bare ruthenium(0001) versus amorphous SiO₂, OH coverage 4.1 nm⁻², initial uptake of tricarbonyl(trimethylenemethane)ruthenium after the inhibitor pentanenitrile (100 Pa; a full layer wherever it stays), precursor at 10 Pa | transition-state theory on rev-vdW-DF2//r2SCAN+rVV10 (no better than guessing on published processes) (remark: this method missed its lab check on sticking probabilities; first steps on ideal surfaces, not a film's selectivity; one patch of a glass that a learned potential made; the limits are for a further step that takes 1 s or no time; the reference surface relaxed to a lower form; the slab has a lower form; this approach missed its lab check on selectivity; uptake on Ru(0001) is rough) | lower bound on log10 of the ratio of uptake rates, Ru(0001) to SiO₂, at 250 °C -2.7 | lower bound on log10 of the ratio of uptake rates, Ru(0001) to SiO₂, at 350 °C -2.1 | upper bound for the uptake rate on Ru(0001) relative to that on SiO₂, as log10, at 250 °C -0.3 | upper bound for the uptake rate on Ru(0001) relative to that on SiO₂, as log10, at 350 °C 1.9